DFT results

Q: What does PBEsol give for Al1 Ni1 (P6̄m2)?
A: The resistivity times mean free path, ρλ (in the basal plane) is 13.94 10⁻¹⁶ Ω m² and the resistivity times mean free path, ρλ (along c) is 6.348 10⁻¹⁶ Ω m².

Q: What does LDA give for hexagonal delafossite CuScO₂?
A: The calculated band gap is 2.31 eV.
In experiments on CuScO2 (phase not stated), the optical gap is 3.3 eV.